First-principles data

r2SCAN+U gives Sr4TaVO8 (space group Cmmm, no. 65) a nearest neighbours (Ta–O) of 1.96 Å, a nearest neighbours (V–O) of 2.00 Å and a nearest neighbours (Sr–O) of 2.43 Å.

r2SCAN gives BaSrPtO3 (space group C2/m, no. 12) a nearest neighbours (Pt–O) of 2.02 Å, a nearest neighbours (Sr–O) of 2.50 Å and a nearest neighbours (Ba–O) of 2.58 Å.

r2SCAN gives KLuS2 (space group R-3m) a nearest neighbours (Lu–S) of 2.71 Å and a nearest neighbours (K–S) of 3.17 Å.

r2SCAN+rVV10 predicts that Sb4Se3 (space group R-3m) has a nearest neighbours (Sb–Se) of 2.80 Å and a nearest neighbours (Sb–Sb) of 2.86 Å.

r2SCAN+U gives AgCrF6 (space group P-1, no. 2) a nearest neighbours (Cr–F) of 1.78 Å and a nearest neighbours (Ag–F) of 2.10 Å.

r2SCAN predicts that Ga4SnS7 (space group Pc) has a nearest neighbours (Ga–S) of 2.22 Å and a nearest neighbours (Sn–S) of 2.65 Å.

r2SCAN+rVV10 predicts that WMo3Se4S4 (space group P3m1) has a nearest neighbours (Mo–S) of 2.42 Å, a nearest neighbours (W–S) of 2.42 Å and a nearest neighbours (Mo–Se) of 2.51 Å.

r2SCAN+rVV10 gives CH4LiO3P (space group P2_1/c, no. 14) a nearest neighbours (H–O) of 1.00 Å, a nearest neighbours (H–C) of 1.09 Å, a nearest neighbours (P–O) of 1.51 Å and a nearest neighbours (Li–O) of 1.89 Å.

r2SCAN gives Ba3SrRe2O9 (space group P6_3/m, no. 176) a nearest neighbours (Re–O) of 1.89 Å, a nearest neighbours (Sr–O) of 2.42 Å and a nearest neighbours (Ba–O) of 2.74 Å.

r2SCAN gives FeSi-type ruthenium monosilicide a nearest neighbours (Ru–Si) of 2.38 Å.

r2SCAN predicts that Sr2PdF6 (space group Cmce, no. 64) has a nearest neighbours (Pd–F) of 1.98 Å and a nearest neighbours (Sr–F) of 2.47 Å.

r2SCAN gives Sc2Zr5O13 (space group R3, no. 146) a nearest neighbours (Sc–O) of 2.07 Å and a nearest neighbours (Zr–O) of 2.07 Å.